1. YAu2Ga2 in I4/mmm, (100)-oriented surface, film 7.9 angstroms in thickness: optB86b-vdW near-Fermi-level density of states (DOS, window half-width ≈ 0.2 eV) 0.602 states/eV per atom